DFT results

## gas-phase reaction of Rh(CH2CHCH2)(CO) with SiH2Cl2 giving the oxidative-addition product RhH(CH2CHCH2)(SiHCl2)(CO)
ωB97X-D3(BJ) results
remark: the bond is only partly broken in the product
298 K reaction entropy at 1 bar: -178.0 J/(mol K)
zero-point vibrational energy contribution to the heat of reaction: 4.6 kJ mol⁻¹

## gas-phase reaction MoCl5 + SiH(OSiH3)3 → MoHCl4 + SiCl(OSiH3)3, second reactant: a molecular model of a hydride; surface modeled: silica
ωB97X-D3(BJ) results
298 K reaction entropy at 1 bar: 32.5 J/(mol K)
zero-point vibrational energy contribution to the heat of reaction: -2.4 kJ mol⁻¹

## gas-phase abstraction Cu(acac)2 + OH → Cu(CH3C(O)CHC(CH2)O)(acac) + H2O, acac: acetylacetonate
ωB97X-D3(BJ) results
298 K reaction entropy at 1 bar: 16.8 J/(mol K)
zero-point vibrational energy contribution to the heat of reaction: -1.3 kJ mol⁻¹

## gas-phase oxidative addition Ru(Me-amd)2(CO) + HCl → RuH(Me-amd)2Cl(CO), Me-amd: N,N'-dimethylacetamidinate
ωB97X-D3(BJ) results
remark: a species has a lower, rearranged form
298 K reaction entropy at 1 bar: -185.3 J/(mol K)
zero-point vibrational energy contribution to the heat of reaction: 16.1 kJ mol⁻¹

## gas-phase reaction Ti(N(CH3)2)4 + Si(OH)(NH2)3 → Ti(OSi(NH2)3)(N(CH3)2)3 + HN(CH3)2, second reactant: a molecular model of a silanol on nitride; surface modeled: silicon nitride
ωB97X-D3(BJ) results
298 K reaction entropy at 1 bar: -12.3 J/(mol K)
zero-point vibrational energy contribution to the heat of reaction: 5.6 kJ mol⁻¹

## gas-phase abstraction from SiHCl3 by NH2 to form SiCl3 and NH3
ωB97X-D3(BJ) results
298 K reaction entropy at 1 bar: 3.4 J/(mol K)
zero-point vibrational energy contribution to the heat of reaction: 15.7 kJ mol⁻¹

## gas-phase oxidative addition CuCp + NH3 → CuH(NH2)Cp
ωB97X-D3(BJ) results
remark: a species has a lower, rearranged form; a species is a high-lying triplet, not what would really form
298 K reaction entropy at 1 bar: -99.8 J/(mol K)
zero-point vibrational energy contribution to the heat of reaction: -11.2 kJ mol⁻¹

## gas-phase reaction Si(CH3)3(NHSi(CH3)3) + Si(NH2)4 → Si(CH3)3(NHSi(NH2)3) + Si(CH3)3(NH2), second reactant: a molecular model of an amino group; surface modeled: silicon nitride
ωB97X-D3(BJ) results
298 K reaction entropy at 1 bar: 22.5 J/(mol K)
zero-point vibrational energy contribution to the heat of reaction: -1.1 kJ mol⁻¹

## gas-phase formation of Cu(OOH) and HCl from CuCl and H2O2 by protonolysis
ωB97X-D3(BJ) results
298 K reaction entropy at 1 bar: 6.5 J/(mol K)
zero-point vibrational energy contribution to the heat of reaction: -12.4 kJ mol⁻¹

## the gas-phase reaction Al(CH3CH(CH3)O)(CH3)2 + SiCl(OSiH3)3 → Al(CH3)2Cl + Si(OSiH3)3(OCH(CH3)2), second reactant: a molecular model of a chloride; surface modeled: silica
ωB97X-D3(BJ) results
298 K reaction entropy at 1 bar: -29.7 J/(mol K)
zero-point vibrational energy contribution to the heat of reaction: 2.0 kJ mol⁻¹

## the gas-phase silylation MoCl5 + SiH2Cl2 → Mo(SiHCl2)Cl4 + HCl
ωB97X-D3(BJ) results
298 K reaction entropy at 1 bar: -20.0 J/(mol K)
zero-point vibrational energy contribution to the heat of reaction: -4.6 kJ mol⁻¹

## gas-phase reaction of RhCl(PF3)2 with Si2H6 giving the oxidative-addition product Rh(SiH3)2Cl(PF3)2
ωB97X-D3(BJ) results
remark: the bond is only partly broken in the product
298 K reaction entropy at 1 bar: -177.1 J/(mol K)
zero-point vibrational energy contribution to the heat of reaction: 7.3 kJ mol⁻¹

## the gas-phase addition MoOF4 + CH3OH → Mo(CH3O)(OH)F4
ωB97X-D3(BJ) results
298 K reaction entropy at 1 bar: -148.8 J/(mol K)
zero-point vibrational energy contribution to the heat of reaction: 3.5 kJ mol⁻¹

## gas-phase reaction Al(CH3CH(CH3)O)(CH3)2 + SiH3NHSiH3 → Al(N(SiH3)2)(CH3)2 + CH3CH(CH3)OH, second reactant: a molecular model of an imide bridge; surface modeled: silicon nitride
ωB97X-D3(BJ) results
298 K reaction entropy at 1 bar: -14.4 J/(mol K)
zero-point vibrational energy contribution to the heat of reaction: 2.7 kJ mol⁻¹

## gas-phase reaction of RhCl(PF3)2 with CH3OH giving the oxidative-addition product RhH(CH3O)Cl(PF3)2
ωB97X-D3(BJ) results
remark: a species has a lower, rearranged form
298 K reaction entropy at 1 bar: -167.4 J/(mol K)
zero-point vibrational energy contribution to the heat of reaction: -2.8 kJ mol⁻¹

## gas-phase formation of Ir(CH3O)(CO)3 and HCl from IrCl(CO)3 and CH3OH by protonolysis
ωB97X-D3(BJ) results
298 K reaction entropy at 1 bar: -13.3 J/(mol K)
zero-point vibrational energy contribution to the heat of reaction: -10.8 kJ mol⁻¹

## gas-phase oxidative addition CoCp(CO) + N2H4 → Co(NH2)2Cp(CO)
ωB97X-D3(BJ) results
298 K reaction entropy at 1 bar: -179.5 J/(mol K)
zero-point vibrational energy contribution to the heat of reaction: 1.5 kJ mol⁻¹

## gas-phase reaction MoO2Br2 + Si(OH)(CH3)(OSiH3)2 → MoO(OSi(CH3)(OSiH3)2)(OH)Br2, second reactant: a molecular model of a silanol beside a methyl; surface modeled: a low-k organosilicate
ωB97X-D3(BJ) results
remark: the new group bends back onto the metal, which a surface may not allow
298 K reaction entropy at 1 bar: -218.3 J/(mol K)
zero-point vibrational energy contribution to the heat of reaction: 6.5 kJ mol⁻¹

## silyl-transfer reaction WOCl4 + Si2H6 → WO(SiH3)Cl3 + SiH3Cl in the gas phase
ωB97X-D3(BJ) results
298 K reaction entropy at 1 bar: 12.4 J/(mol K)
zero-point vibrational energy contribution to the heat of reaction: 3.7 kJ mol⁻¹

## the gas-phase reaction Ru(dmbd)(CO)2 + Si(OH)(NH2)3 → RuH(OSi(NH2)3)(dmbd)(CO)2, second reactant: a molecular model of a silanol on nitride; surface modeled: silicon nitride; dmbd: 2,3-dimethylbutadiene
ωB97X-D3(BJ) results
remark: the new group bends back onto the metal, which a surface may not allow; the path may end in a higher isomer of the product
298 K reaction entropy at 1 bar: -207.0 J/(mol K)
zero-point vibrational energy contribution to the heat of reaction: 4.8 kJ mol⁻¹

## the gas-phase reaction HfCpCl3 + cyclo[OSiH2OSiH2OSiH2OSiH2] → Hf(OSiH2OSiH2OSiH2OSiH2(cyclo[CHCHCHCHCH]))Cl3, second reactant: a molecular model of a siloxane ring of four Si; surface modeled: silica
ωB97X-D3(BJ) results
remark: the new group bends back onto the metal, which a surface may not allow
298 K reaction entropy at 1 bar: -188.9 J/(mol K)
zero-point vibrational energy contribution to the heat of reaction: 0.1 kJ mol⁻¹

## gas-phase reaction of W(CO)5 with CH4 giving the oxidative-addition product WH(CH3)(CO)5
ωB97X-D3(BJ) results
298 K reaction entropy at 1 bar: -125.1 J/(mol K)
zero-point vibrational energy contribution to the heat of reaction: -3.6 kJ mol⁻¹

## protonolysis channel of the gas-phase TaCl5 + HN(CH3)2 reaction leading to Ta(N(CH3)2)Cl4 + HCl
ωB97X-D3(BJ) results
298 K reaction entropy at 1 bar: -7.1 J/(mol K)
zero-point vibrational energy contribution to the heat of reaction: -12.5 kJ mol⁻¹

## gas-phase reaction HCl + SiH(OSiH3)3 → H2 + SiCl(OSiH3)3, second reactant: a molecular model of a hydride; surface modeled: silica
ωB97X-D3(BJ) results
298 K reaction entropy at 1 bar: -5.3 J/(mol K)
zero-point vibrational energy contribution to the heat of reaction: -10.7 kJ mol⁻¹

## gas-phase protolysis ZnCl2 + HN(CH3)2 → Zn(N(CH3)2)Cl + HCl
ωB97X-D3(BJ) results
298 K reaction entropy at 1 bar: -1.2 J/(mol K)
zero-point vibrational energy contribution to the heat of reaction: -14.8 kJ mol⁻¹

## gas-phase formation of Al(C2H5)2Cl and C2H6 from Al(C2H5)3 and HCl by protonolysis
ωB97X-D3(BJ) results
298 K reaction entropy at 1 bar: 3.8 J/(mol K)
zero-point vibrational energy contribution to the heat of reaction: 14.7 kJ mol⁻¹

## gas-phase reaction Ru(cyclo[CHCHCHCHN])(EtCp) + Si(OH)(NH2)3 → Ru(OSi(NH2)3)(EtCp) + cyclo[CHCHCHCHNH], second reactant: a molecular model of a silanol on nitride; surface modeled: silicon nitride
ωB97X-D3(BJ) results
remark: the new group bends back onto the metal, which a surface may not allow
298 K reaction entropy at 1 bar: -4.1 J/(mol K)
zero-point vibrational energy contribution to the heat of reaction: 2.2 kJ mol⁻¹

## gas-phase abstraction Ni(acac)2 + Cl → Ni(CH3C(O)CHC(CH2)O)(acac) + HCl, acac: acetylacetonate
ωB97X-D3(BJ) results
remark: a ground state's spin is unsure
298 K reaction entropy at 1 bar: 21.4 J/(mol K)
zero-point vibrational energy contribution to the heat of reaction: -17.0 kJ mol⁻¹

## formation of Zn(C2H4)(C2H5) and H2 from Zn(C2H5)2 and a free H atom via gas-phase abstraction
ωB97X-D3(BJ) results
298 K reaction entropy at 1 bar: 18.7 J/(mol K)
zero-point vibrational energy contribution to the heat of reaction: -11.1 kJ mol⁻¹

## gas-phase oxidative addition CoCp(CO) + SiH2Cl2 → Co(SiH2Cl)CpCl(CO)
ωB97X-D3(BJ) results
298 K reaction entropy at 1 bar: -193.2 J/(mol K)
zero-point vibrational energy contribution to the heat of reaction: 9.8 kJ mol⁻¹

## the gas-phase reaction Ru(C2H5)Cp(CO) + C6H5OH → RuH(OC6H5)(C2H5)Cp(CO), second reactant: a molecular model of a phenolic hydroxyl; surface modeled: an oxidised carbon mask, or a resist
ωB97X-D3(BJ) results
remark: a species has a lower, rearranged form
298 K reaction entropy at 1 bar: -186.2 J/(mol K)
zero-point vibrational energy contribution to the heat of reaction: 2.1 kJ mol⁻¹

## protonolysis channel of the gas-phase NbCl5 + (CH3)2NNH2 reaction leading to Nb(CH3N(CH3)NH)Cl4 + HCl
ωB97X-D3(BJ) results
298 K reaction entropy at 1 bar: -24.0 J/(mol K)
zero-point vibrational energy contribution to the heat of reaction: -12.3 kJ mol⁻¹